Simulation summary

Calculations on the neutral S vacancy (next to 2 Ti and 1 W) in Ti2WMoS8 (space group Pmm2) (24-atom simulation cell) with LDA yield a density of states within about 0.4 eV of the Fermi energy of 0.476 states/eV per atom.

Calculations on Mo3VSe6Te2 (space group Cm) with rVV10 (remark: doubtful: it relaxed to a cell whose proportions differ from the given one's by over 8%) yield a density of states within about 0.4 eV of the Fermi energy of 0.494 states/eV per atom.